Computed values

A (110) slab of CaKClBr2 [#63] (slab thickness = 12.1 Å) was studied in HSE06 hybrid DFT, where its computed band gap equals 5.26 eV.
Within r2SCAN meta-GGA, a (0001) surface slab of Al3Cr (~9 Å thick, outermost Al replaced by In) is found to have a computed band gap of 0.00 eV.
Within HSE06 hybrid DFT, La5PAs4 [Immm] (remark: doubtful: the gap is so narrow that the bands may be crossed or inverted) is found to have a computed band gap of 0.04 eV.
Pb3GeSe4 [#6] was studied in HSE06 hybrid DFT, where its computed band gap equals 0.53 eV.
Pt3Si [#12] was studied in HISS, where its computed band gap equals 0.00 eV.
Within HSE06 hybrid DFT, Cs4IrO4 [C2/m] is found to have a computed band gap of 2.08 eV.
Within HSE06 hybrid DFT, a (10-10) slab of In6Y2La [#191] (slab thickness = 14.7 Å) is found to have a computed band gap of 0.00 eV.
Within HSE06 hybrid DFT, a (110) slab of ordered Hf0.25Zr0.25Ti0.5N [#99] (slab thickness = 11.0 Å) is found to have a computed band gap of 0.00 eV.
Within HSE06 hybrid DFT, a (110) slab of IrYb [#221] (slab thickness = 6.9 Å) is found to have a computed band gap of 0.00 eV.
Within r2SCAN+D3(BJ), Ta3O7F [Cmmm] is found to have a computed band gap of 2.80 eV.
Within HSE06 hybrid DFT, a (10-10) slab of MoWC [#164] (slab thickness = 10.5 Å) is found to have a computed band gap of 0.00 eV.
ordered Ga0.2Al0.8N [#87] was studied in DFT (PBEsol), where its computed band gap equals 3.30 eV.
A (11-20) slab of La2PTe [#160] (slab thickness = 8.5 Å) was studied in HSE06 hybrid DFT, where its computed band gap equals 0.00 eV.
Within r2SCAN+SOC, ordered HfZrMo0.75W0.25Ir [#215] is found to have a computed band gap of 0.00 eV.
Within r2SCAN meta-GGA, a (010) surface slab of Al2Zn3Mg2 (thickness t ≈ 10 Å (ordered-cell indices), Hg substitution at the outermost Mg sites) is found to have a computed band gap of 0.00 eV.
A (010) slab of GaInBP3 [#8] (slab thickness = 5.5 Å) was studied in r2SCAN meta-GGA, where its computed band gap equals 0.59 eV.
A (110) slab of Ga4Rh5Ti [#123] (slab thickness = 6.2 Å) was studied in r2SCAN meta-GGA, where its computed band gap equals 0.00 eV.
Within HSE06 hybrid DFT, a (100) slab of Ni4CoSi10 [#87] (slab thickness = 8.5 Å) is found to have a computed band gap of 0.00 eV.
TcRb2Br2I4 [#12] was studied in HISS, where its computed band gap equals 0.00 eV.
Within vdW-DF3-opt1, the (11-20) surface of CsTlZn2Sb2 [P-3m1] (4.5 Å film) is found to have a computed band gap of 1.13 eV.
The (100) surface of Mg2In5Bi [Pbam] (6.8 Å film) was studied in HSE06 hybrid DFT, where its computed band gap equals 0.00 eV.
Within HSE06 hybrid DFT, a (010) film of CdGeN2 (about 14 Å thick (on the ordered crystal's own axes), with Hg for the outermost Cd) is found to have a computed band gap of 2.09 eV.
Within HSE06 hybrid DFT, a (100) slab of AlAg [#123] (slab thickness = 10.0 Å) is found to have a computed band gap of 0.00 eV.
Within r2SCAN meta-GGA, a (100) slab of Fe2Y3B2N3 [#139] (slab thickness = 3.4 Å) is found to have a computed band gap of 0.00 eV.